First-principles data

Q: What does r²SCAN+SOC give for Cu2BeSnSe4 [I-4]?
A: The valence split off energy is 0.14 eV, the valence spin splitting is 3 meV, the valence spin splitting coefficient α is 0.13 eV Å and the conduction spin splitting is 0.00 meV.

Q: What does DFT (r2SCAN) give for Ag<sub>5</sub>O<sub>4</sub>PSe [No. 129]?
A: The electrons per atom (filled shells, Ag 4d) is 9.8, the band centre from the valence band top (filled shells, Ag 4d) is -3.19 eV, the electrons per atom (filled shells, P 3p) is 1.1, the band centre from the valence band top (filled shells, P 3p) is -6.48 eV, the electrons per atom (filled shells, O 2p) is 5.1 and the band centre from the valence band top (filled shells, O 2p) is -4.25 eV.

Task: estimate the DFT (r2SCAN) result for B<sub>6</sub>Co<sub>21</sub>MnMo [No. 216].
Answer: mean Bader charge (Mo) 0.82 e, mean Bader charge (Mn) 0.71 e, mean Bader charge (Co) 0.06 e and mean Bader charge (B) -0.47 e

Q: What does DFT (r2SCAN) give for CaO<sub>7</sub>Ti<sub>3</sub> [No. 62]?
A: The shear modulus is 40.4 GPa, the Young's modulus is 94.3 GPa, the Poisson ratio is 0.17, the density is 3.37 g/cm³, the hydrostatic bulk modulus is 29.3 GPa and the universal anisotropy index is 3.8.